Simulation summary

Compound  Symmetry  Case  Method  Remark  Result
6H-ZnS  P6₃mc  point defect V_S, site 2b at 1/3 2/3 0.29, in the growth that favours it most  r2SCAN with HSE06 band edges  -  defect formation energy at mid-gap 2.03 eV
Sm(SeO3)Cl  Pnma  Mg on Sm's site  r2SCAN with HSE06 band edges  further charges may be stable; 4f levels left out  (0/1-) CTL above the VBM 1.48 eV; (0/1-) CTL below the CBM 4.56 eV
monoclinic HfO2  P21/c  Mg on Hf's site next to Ta on Hf's site  HSE06  -  binding energy of the complex (positive = bound) for Mg_Hf²⁻ + Ta_Hf¹⁺ → (Mg_Hf–Ta_Hf)¹⁻ 0.60 eV; binding energy of the complex (positive = bound) for Mg_Hf²⁻ + Ta_Hf⁰ → (Mg_Hf–Ta_Hf)²⁻ 0.12 eV; binding energy of the complex (positive = bound) for Mg_Hf²⁻ + Ta_Hf¹⁻ → (Mg_Hf–Ta_Hf)³⁻ -0.32 eV
Sr5CaAl2O8F2  Fmm2  interstitial H  r2SCAN with HSE06 band edges  -  (1+/1-) CTL above the VBM 4.08 eV; (1+/1-) CTL below the CBM 1.91 eV
orthorhombic CsCaI3  Pnma  (010) surface, ending in half a plane of CsI over I  r2SCAN+rVV10  -  calculated surface band gap 3.99 eV
orthorhombic N5 Sc4 Zr1  Immm  (011) surface plane, terminated by a half-occupied layer of N, with Sc, N, Sc, N and Zr beneath  r2SCAN  -  tensile surface stress τ averaged over in-plane directions 1.0 N/m
Cr2As  P4/nmm  (110) surface, ending in Cr over CrAs  r2SCAN  -  work function 3.83 eV
monoclinic Ag2 Al2 S1 Te3  C2  point defect F_S, in the growth that favours it most  r2SCAN+rVV10 with HSE06 band edges  -  energy of formation for net charge +1 with the electron chemical potential at the VBM 0.90 eV; energy of formation for net charge 0 with the electron chemical potential at the VBM 2.41 eV; energy of formation for net charge -1 with the electron chemical potential at the VBM 3.00 eV